DFT results

compound & symmetry & theory & remark & formation energy [eV/atom] \\
\hline
K$_2$ThIBr$_5$ & Cm & PET-OMat-S+D3(BJ) (machine-learned potential) & - & -2.0 \\
BaYB$_2$O$_6$ & R-3 & OFR2 & - & -2.8 \\
NiCuZnAl & F-43m & r²SCAN+rVV10 & - & -0.3 \\
K$_5$AuI$_2$Br$_2$ & Cm & PET-OMAD-S (machine-learned potential) & - & -1.4 \\
CdZn$_4$Se$_2$Te$_3$ & R3m & SevenNet-l3i5 (machine-learned potential) & - & -0.5 \\
Ba$_2$N$_2$Br & C2/c & HSE06 hybrid DFT & - & -1.2 \\
W$_3$VC$_4$ & P-6m2 & GGA-PBEsol & - & -0.2 \\
Au$_2$Ga$_2$P$_2$SbAs & P2 & r²SCAN+rVV10 & - & -0.1 \\
Ir$_3$Cu & R-3m & MACE-MPA-0 (machine-learned potential) & - & 0.1 \\
OsAgO4 & I-4 & HSE06 hybrid DFT & doubtful: it includes the strain energy of another functional's geometry & -0.5 \\
InGa3SbAs3 & Pm & PET-OMat-S (machine-learned potential) & - & -0.2 \\
Al4NPSbAs & I-4 & PET-OMat-S (machine-learned potential) & - & -0.5 \\
La$_2$H$_2$Te$_2$SeS & Pm & HSE06 hybrid DFT & - & -1.2 \\
Zr2CuAl2 & P4/mbm & AM05 & doubtful: it includes the strain energy of another functional's geometry & -0.4 \\
RhGeO4 & Cmmm & TPSS & doubtful: it includes the strain energy of another functional's geometry & -1.2 \\
Ba$_2$MgSi & Amm2 & GGA-PBEsol & - & -0.2 \\
MgIr$_2$Ga & P4/mmm & TM & - & -0.5 \\
PbSiS2Se2 & C2 & SCAN+rVV10 & - & -0.4 \\
Na$_2$SrO$_2$ & P-3m1 & mBEEF & - & -2.0 \\
MgCd3Te3S & Cm & PET-MAD-S 1.6 (machine-learned potential) & - & -0.8 \\
NaLiMgS$_2$ & I-4m2 & r2SCAN meta-GGA & - & -1.4 \\
NbPS & Immm & r2SCAN meta-GGA & - & -1.0 \\
MgPbS$_2$ & P6$_3$mc & r²SCAN+rVV10 & - & -1.1 \\
Na$_2$PdO$_2$ & Cmc2$_1$ & MACE-MPA-0 (machine-learned potential) & - & -1.2 \\
MgCdZn$_3$S$_5$ & R3m & r²SCAN+D3(BJ) & - & -1.1 \\
BaLaCu$_2$Ge$_2$ & P-3m1 & GGA-PBEsol & - & -0.5 \\
CdAu$_2$GeS$_2$Se$_2$ & C2 & r²SCAN+D3(BJ) & doubtful: it includes the strain energy of another functional's geometry & -0.3 \\
Al$_5$N$_4$As & Imm2 & PET-OMat-S (machine-learned potential) & - & -1.1 \\
Hf$_2$TiAg & P4/mmm & DFT-LDA & - & -0.1 \\
KRhO$_2$ & P-3m1 & HSE06 hybrid DFT & - & -1.1 \\
Zr$_3$InN & Pmmm & DFT-LDA & doubtful: it includes the strain energy of another functional's geometry & -1.1 \\
MgPb$_2$Sn$_3$Te$_6$ & C2/m & PET-OMat-S (machine-learned potential) & - & -0.4 \\